## Tl2Ce2MnSe6 (space group C2/m, No. 12)
r2SCAN+rVV10 shifted to the HSE06 gap results
refractive index at 589 nm at 45° to the c axis: 2.77
RI at 589 nm (along b): 2.78
principal refractive index at 589 nm (28° from a): 3.28

## ordered SrI1.5Br0.5 (space group C2/m, No. 12)
r2SCAN+rVV10 shifted to the HSE06 gap results
refractive index at 589 nm at 29° to the c axis: 1.92
RI at 589 nm (along b): 1.92
principal refractive index at 589 nm (55° from a): 1.94

## C4H2N2O2STl2 (space group P2_1/c, No. 14)
r2SCAN+rVV10 shifted to the HSE06 gap results
RI at 589 nm (almost normal to the bc plane): 2.04
refractive index at 589 nm at 5° to the c axis: 2.36
RI at 589 nm (along b): 2.48

## Sr6Bi3P (space group P2_1/c, No. 14)
r2SCAN shifted to the HSE06 gap with spin–orbit coupling results
RI at 589 nm (along b): 3.32
RI at 589 nm (almost normal to the bc plane): 3.35
refractive index at 589 nm at 5° to the c axis: 3.64